DFT results

Calculations on Bi4GaAlSb6 [Pm] with DFT-r2SCAN yield an average distance from the Bi site to its 4 nearest neighbors of 3.084 Å. With DFT-PBE, we obtain for nickel tin bismuth oxide (NiSnBi2O8) [C2/m] an average distance from the Bi site to its 4 nearest neighbors of 2.244 Å. With DFT-PBE, we obtain for intermetallic Ga5AlBi6 [Cm] an average distance from the Bi site to its 4 nearest neighbors of 2.791 Å. With DFT-PBEsol, we obtain for BiAlPAs [Cc] an average distance from the Bi site to its 4 nearest neighbors of 2.813 Å. Calculations on InAl2AsBi2 [Cm] with DFT-PBEsol yield an average distance from the Bi site to its 4 nearest neighbors of 2.787 Å. Calculations on intermetallic IrBi2 [P2_1/c] with DFT-PBEsol yield an average distance from the Bi site to its 4 nearest neighbors of 2.814 Å.